DFT results

KPbLaCl₆ (space group P4₂nm, tetragonal) by r2SCAN+rVV10 => enthalpy of formation -2.19 eV atom⁻¹
SmTb(PO₄)₂ (space group I4̄m2, tetragonal) by r2SCAN meta-GGA => enthalpy of formation -3.29 eV atom⁻¹